Calculations on B₂NP [P-6m2, No. 187] with GFN1-xTB (tight binding) (remark: doubtful: it relaxed to a cell whose proportions differ from the given one's by over 8%) yield a frequency of the lowest Γ-point optical mode (negative values denote imaginary frequencies) of -472.4 cm-1. With LDA, we obtain for Ge2As2Te5 [P-3m1] (+1.2% biaxial strain in the (0001) plane) a frequency of the lowest Γ-point optical mode (negative values denote imaginary frequencies) of -65.38 cm-1. Calculations on moncheite (PtTe₂) (+1% [0001] uniaxial strain) with rev-vdW-DF2 yield a frequency of the lowest Γ-point optical mode (negative values denote imaginary frequencies) of 101.7 cm-1. Calculations on Cu2AuAl [Fm-3m] (at 5 GPa) with r2SCAN yield a frequency of the lowest Γ-point optical mode (negative values denote imaginary frequencies) of 165.8 cm-1. Calculations on CsCl-type RbBr (+2.25% [110] uniaxial strain) with r2SCAN yield a frequency of the lowest Γ-point optical mode (negative values denote imaginary frequencies) of 68.85 cm-1. With PBEsol, we obtain for TaIrCo2 [P4/mmm] a frequency of the lowest Γ-point optical mode (negative values denote imaginary frequencies) of 127.7 cm-1. Calculations on TiZr₅N₆ [C2/m, No. 12] with PET-MAD-S 1.6 (machine-learned potential) yield a frequency of the lowest Γ-point optical mode (negative values denote imaginary frequencies) of 135.3 cm-1. Calculations on WMoN₂ [P-3m1, No. 164] with PET-OMAD-S (machine-learned potential) yield a frequency of the lowest Γ-point optical mode (negative values denote imaginary frequencies) of 153.8 cm-1. Calculations on Mg₄ZnSe₅ [I4/m, No. 87] with MACE-MPA-0 (machine-learned potential) yield a frequency of the lowest Γ-point optical mode (negative values denote imaginary frequencies) of -28.11 cm-1. With PET-OMat-S (machine-learned potential), we obtain for Ni₂InAs [Pmn2₁, No. 31] a frequency of the lowest Γ-point optical mode (negative values denote imaginary frequencies) of 85.11 cm-1. With r²SCAN+D3(BJ), we obtain for InTe [R3m, No. 160] (using the InSe cell parameters) a frequency of the lowest Γ-point optical mode (negative values denote imaginary frequencies) of 37.10 cm-1. With MACE-MPA-0 (machine-learned potential), we obtain for SnGe₃ [P6₃mc, No. 186] ((0001) biaxial strain, ε = +0.5%) a frequency of the lowest Γ-point optical mode (negative values denote imaginary frequencies) of 42.27 cm-1. With PET-OMAD-S (machine-learned potential), we obtain for Al₂Ru [Fm-3m, No. 225] a frequency of the lowest Γ-point optical mode (negative values denote imaginary frequencies) of 277.0 cm-1. Calculations on ScInN2 [R-3m] with PBE yield a frequency of the lowest Γ-point optical mode (negative values denote imaginary frequencies) of 124.1 cm-1, an average high-frequency dielectric constant of 9.232, a directionally averaged long-wavelength refractive index of 3.038 and a ne − no of -0.073. With PBE, we obtain for RbKCl₂ [P4/mmm, No. 123] a frequency of the lowest Γ-point optical mode (negative values denote imaginary frequencies) of 50.04 cm-1, an average high-frequency dielectric constant of 2.278, a directionally averaged long-wavelength refractive index of 1.509 and a ne − no of 0.000. With PBEsol+D3(BJ), we obtain for MgHgZn₂O₄ [P3m1, No. 156] (sheared by +6.75% between the [0001] and [1-100] axes) a frequency of the lowest Γ-point optical mode (negative values denote imaginary frequencies) of 38.88 cm-1. With PBE, we obtain for HfVSi₂ [Pmmm, No. 47] a frequency of the lowest Γ-point optical mode (negative values denote imaginary frequencies) of -84.96 cm-1. Calculations on SiGe₇ [P-43m, No. 215] with AM05 yield a frequency of the lowest Γ-point optical mode (negative values denote imaginary frequencies) of 68.05 cm-1. With PET-OMat-S (machine-learned potential), we obtain for PbZnS₂ [P3m1, No. 156] a frequency of the lowest Γ-point optical mode (negative values denote imaginary frequencies) of 31.63 cm-1. With MACE-MPA-0 (machine-learned potential), we obtain for Ti₃Ta₂Rh₄Cu [P4mm, No. 99] a frequency of the lowest Γ-point optical mode (negative values denote imaginary frequencies) of 43.96 cm-1. With vdW-DF2, we obtain for an atomically thin sheet of GaSe (biaxially strained in plane by +2.25%) a frequency of the lowest Γ-point optical mode (negative values denote imaginary frequencies) of 50.04 cm-1. Calculations on Li₆PBi [P-6m2, No. 187] (+1.5% biaxial strain parallel to (0001), zero out-of-plane strain) with PBEsol yield a frequency of the lowest Γ-point optical mode (negative values denote imaginary frequencies) of 77.26 cm-1. Calculations on MgIn [P4/mmm, No. 123] ((110) biaxial strain, ε = -1%) with AM05 yield a frequency of the lowest Γ-point optical mode (negative values denote imaginary frequencies) of 146.8 cm-1. With PBEsol, we obtain for B2 TiZn ((001) biaxial strain, ε = +1.6%) a frequency of the lowest Γ-point optical mode (negative values denote imaginary frequencies) of 229.0 cm-1. Calculations on HfVO₄ [P-4m2, No. 115] with PBE yield a frequency of the lowest Γ-point optical mode (negative values denote imaginary frequencies) of -155.9 cm-1. Calculations on an atomically thin sheet of SnSe₂ (εyy = +2.4%, other strain components zero, y in-plane and ⊥ shortest lattice vector) with PET-OMat-S (machine-learned potential) yield a frequency of the lowest Γ-point optical mode (negative values denote imaginary frequencies) of 102.1 cm-1. Calculations on alpha-As with PBE+D4 yield a frequency of the lowest Γ-point optical mode (negative values denote imaginary frequencies) of 165.1 cm-1. With MACE-MPA-0 (machine-learned potential), we obtain for an atomically thin sheet of SnBrI a frequency of the lowest Γ-point optical mode (negative values denote imaginary frequencies) of 36.51 cm-1. With PBEsol, we obtain for TiSiN₂O [Cc, No. 9] (-0.5% [001] uniaxial strain) a frequency of the lowest Γ-point optical mode (negative values denote imaginary frequencies) of 145.5 cm-1. With PBE+D3(BJ), we obtain for BiSbTe₂ [P3m1, No. 156] ((0001) biaxial strain, ε = -2.4%) a frequency of the lowest Γ-point optical mode (negative values denote imaginary frequencies) of 21.01 cm-1. With r2SCAN, we obtain for BaSrHfSnO₆ [Pmmm, No. 47] a frequency of the lowest Γ-point optical mode (negative values denote imaginary frequencies) of -46.29 cm-1. With MACE-MPA-0 (machine-learned potential), we obtain for HfCrTiN₃ [P3m1, No. 156] (remark: not the ground state) a frequency of the lowest Γ-point optical mode (negative values denote imaginary frequencies) of 96.16 cm-1.